The band of the bend of OH bonded to Hf and Si (mixed with the Si-O stretch of OH bonded to Si; bend of OH bonded to Si; 2 modes per cell) at the reacting site before the step Hf-O-H* + Hf(NMe2)4 → Hf-O-Hf(NMe2)3* + HNMe2 (earlier: HfCl4 binds at O-H and loses Cl as HCl, then H2O replaces the grafted group's Cl with OH, releasing HCl (three times)) on α-cristobalite SiO2(101) surface with 4.9 single silanol groups per nm² (1.6 nm² cell) was studied in r²SCAN+rVV10 (remark: such values missed their lab check in r2SCAN+rVV10), where its min. harmonic freq. in the band equals 996 cm-1, its max. harmonic freq. in the band equals 1015 cm-1, its harmonic wavenumber for polarization perpendicular to the surface equals 996 cm-1 and its harmonic vibrational wavenumber for polarisation in the surface plane equals 1005 cm-1.